Calculated properties

LiSrAs (Pnma)
functional: HSE06
theoretical minimum direct band gap: 1.72 eV

Ca2AuSi2 (Immm)
functional: r2SCAN
heat of formation: -0.58 eV atom⁻¹

Cu<sub>4</sub>NiSe<sub>4</sub> (I-42m)
functional: r2SCAN
theoretical E<sub>g</sub>: 0.00 eV

Ti<sub>5</sub>ON<sub>4</sub> (Immm)
functional: r2SCAN
mean atomic volume: 9.5 Å3/atom

Mn<sub>2</sub>Al(110) (I4/mmm)
functional: r2SCAN
vacuum work function: 4.47 eV

cubic K<sub>2</sub>TeCl<sub>6</sub>
functional: HSE06
theoretical E<sub>g</sub>: 3.11 eV

Ta<sub>2</sub>Be<sub>17</sub> (R-3m)
functional: r2SCAN
net spin moment: 0.00 Bohr magnetons per atom

cesium hexachlorocerate(IV) (Cs2CeCl6) (P-3m1)
functional: r2SCAN
bulk elastic modulus: 14 GPa

FeInF<sub>6</sub>(2-1-13) (R-3)
functional: r2SCAN+U
ionization potential (IP): 9.49 eV

Mn2Sn3O8 (P63mc)
functional: r2SCAN
bulk elastic modulus: 128 GPa

Al<sub>2</sub>Te<sub>2</sub>Se (Imm2)
functional: r2SCAN+rVV10
net spin moment: 0.00 Bohr magnetons per atom

Ba<sub>2</sub>CaP<sub>2</sub> (P2<sub>1</sub>/c)
functional: diffusion Monte Carlo on cohesion (with LDA's fixed nodes, against r2SCAN+rVV10)
ΔE<sub>coh</sub> (DMC − DFT): -0.32 eV atom⁻¹

ZrMnSi (Pnma)
functional: PBEsol+DMFT at 600 K with a fixed double counting, paramagnetic
E<sub>g</sub> (DMFT, paramagnetic): 0.0 eV
maximum DMFT instantaneous local moment √⟨m_z²⟩: 2.89 μ_B
largest dynamically screened local magnetic moment along a single axis in the paramagnetic phase (DMFT): 2.34 μ_B

Y<sub>3</sub>CuO (Cmcm), no spin
functional: r2SCAN
heat of formation: -1.35 eV atom⁻¹

Ag<sub>3</sub>SbTe<sub>3</sub> (R-3)
functional: r2SCAN+rVV10
net spin moment: 0.00 Bohr magnetons per atom

Ca<sub>3</sub>Zn (Cmcm)
functional: r2SCAN
mean atomic volume: 34.3 Å3/atom

VNiGe(101) (Pnma)
functional: r2SCAN
vacuum work function: 4.29 eV

AgHg<sub>2</sub>GaTe<sub>4</sub>(110) (I-42m)
functional: r2SCAN+rVV10
E<sub>surf</sub>: 0.33 J/m2

orthorhombic Sr<sub>2</sub>Si (Pnma)
functional: r2SCAN+rVV10
bulk elastic modulus: 32 GPa

Bi<sub>3</sub>ScO<sub>6</sub> (R-3)
functional: r2SCAN
remark: the crystal is unstable
ΔE for O<sub>2</sub> release: 4.02 eV per molecule

double perovskite Sr<sub>2</sub>NdRuO<sub>6</sub>(010)
functional: r2SCAN
E<sub>surf</sub>: 1.14 J/m2

MnBe<sub>3</sub> (P4/mmm)
functional: r2SCAN+DMFT at 600 K with a fixed double counting, paramagnetic
E<sub>g</sub> (DMFT, paramagnetic): 0.0 eV
maximum DMFT instantaneous local moment √⟨m_z²⟩: 1.80 μ_B
largest dynamically screened local magnetic moment along a single axis in the paramagnetic phase (DMFT): 0.70 μ_B

CoNb<sub>3</sub>S<sub>6</sub> (P6<sub>3</sub>22)
functional: r2SCAN
stabilization energy of the best altermagnetic state over the best non-altermagnetic state: -25.1 meV per magnetic atom

YVFe<sub>11</sub>(013) (Imm2)
functional: r2SCAN
E<sub>surf</sub>: 2.29 J/m2